Formula & Space group & System & Method & Remark & Result \\
\hline
alpha-quartz GeO2 & P3121, no. 152 & Br_O center, atoms exchanged with reservoirs of the pure elements & rev-vdW-DF2 with HSE06 band edges & not converged with the cell's size; not checked against measurements & ΔHf (EF = E_VBM + Eg/2) 2.37 eV; ground-state defect charge for EF − EV = Eg/2 1 e \\
pristine m-ZrO2(-111) surface & - & band of the antisymmetric Si-C stretch of CH3 bonded to Si (mixed with the rock of CH3 bonded to Si; 2 modes per cell) at the reacting site after the step SiMe3(NMe2) → SiMe3* + NMe2*, 1.3 nm² supercell & DFT (PBEsol) & not checked against measurements; the product may have lower forms; rough, from few k-points & infrared intensity per cell, sum of the two in-plane polarizations 3.8 km/mol \\
hydroxylated (-111) face of monoclinic-phase HfO2 with singly coordinated OH at 2.3 nm⁻² and bridging OH at 2.3 nm⁻² & - & band of the O-H stretch of hydrogen-bonded OH bonded to two Hf (the higher in wavenumber of 2 such; one mode per cell) at the reacting site after the step O-H* + O-Hf(OH)3* → (O)2Hf(OH)2* + H2O (earlier: HfCl4 binds at O-H and loses Cl as HCl, then H2O replaces the grafted group's Cl with OH, releasing HCl (three times)), 1.3 nm² supercell & r2SCAN+rVV10 & the product may have lower forms & average length of the stretching bonds 0.970 Å; Cartesian force constant of the bonded pair projected onto the bond axis 45.1 eV/Å²; hydrogen-bonding distance r(H···O) 1.94 Å \\
scission of Zr(CH3)Cl3* into ZrCl3* and CH3* on Al-terminated ZrAl3 (110) in the D0₂₃ (ZrAl3-type) structure & - & - & harmonic transition-state theory on r2SCAN+rVV10//rev-vdW-DF2 & the same calculation in rev-vdW-DF2 missed its lab check on barriers; the saddle has no imaginary mode on a rigid slab & base-10 logarithm of the forward reaction rate constant in s⁻¹ at 200 °C 6.6; base-10 logarithm of the forward reaction rate constant in s⁻¹ at 300 °C 7.9; base-10 logarithm of the forward reaction rate constant in s⁻¹ at 400 °C 8.9; log10 kb (s⁻¹ per site, unit coverages) at 300 °C 11.8 \\
NH2NH adsorbed on Ru(0001) precovered with 1.3 chd per nm² & - & 1.59 nm² cell, chd: 1,3-cyclohexadiene & rev-vdW-DF2 & this method missed its lab check on clean surfaces; the search may have missed a lower arrangement of the layer & energy of formation from NH3(g) and H2(g) 0.29 eV \\
amorphous Si2N2O surface bearing 1.7 NH2, 3.4 OH and 3.4 NH nm⁻² & - & O atom (in O2; bonded to O, and to Si of the surface) of reacted O3 (split into O2 (on Si) and H2NO (with NH2 from the slab, with no bond to the surface)), coverage 0.85 × 10¹⁴ cm⁻² & HSE06 ΔSCF on r2SCAN+rVV10 geometries & its lab check passed, but had no case like this; one small patch, and a learned potential made the glass; the surface is metastable, as it has a lower form; other products may be lower & O 1s binding energy (referenced to the vacuum level of the adsorbate-free surface, calibrated to one measured line) 537.94 eV; XPS chemical shift of O 1s from the substrate component 1.63 eV \\
WS2 & P63/mmc, no. 194 & 2H polytype, [0001] uniaxial tension, all other stress components zero & r2SCAN+rVV10 & on a k-mesh that may miss the band edges & calculated Eg at 0% strain in tension 1.15 eV; calculated Eg at 1% strain in tension 1.20 eV; calculated Eg at 2.5% strain in tension 1.28 eV; calculated Eg at 5% strain in tension 1.40 eV; calculated Eg at 7.5% strain in tension 1.51 eV; calculated Eg at 8.8% strain in tension 1.56 eV \\
surface reaction Pt(cyclo[CH2CH2CHCHCH2CHCHCH])_ads → Pt_ads + cyclo[CH2CH2CHCHCH2CHCHCH]_ads on Pt(111) & - & - & harmonic transition-state theory on optB88-vdW//rev-vdW-DF2 & the same calculation in rev-vdW-DF2 missed its lab check on barriers; the saddle has no imaginary mode on a rigid slab; the barrier may be too low, as DFT didn't follow the whole path; the barrier may be far too high, as the path may not begin at the reactant's lowest pose; DFT didn't follow the whole path & base-10 logarithm of the forward reaction rate constant in s⁻¹ at 200 °C -1.6; base-10 logarithm of the forward reaction rate constant in s⁻¹ at 300 °C 0.9; base-10 logarithm of the forward reaction rate constant in s⁻¹ at 400 °C 2.7; log10 kb (s⁻¹ per site, unit coverages) at 300 °C 5.9 \\